Simulation summary

When rhombohedral CdIn$_2$PbCl$_6$ (R3, no. 146) is calculated with PET-MAD-S 1.6 (machine-learned potential), the formation energy is -1.19 eV/atom.

We ran optB86b-vdW on rhombohedral ordered RuGe$_{0.25}$Si$_{0.75}$ (R3, no. 146) (at 8 GPa) and found that its volume is 13.1 Å³/atom.

When TaTi3Si4 (Pmm2) is calculated with PET-OMat-S (machine-learned potential), the formation energy is -0.44 eV/atom.

We ran DFT (r2SCAN) on Ba2SrPbSe4 (P2/m) (+2.25% biaxial strain in the (001) plane, other dimensions held) and found that its mean electronic relative permittivity is 5.893 and its long-wavelength refractive index (mean over directions) is 2.428.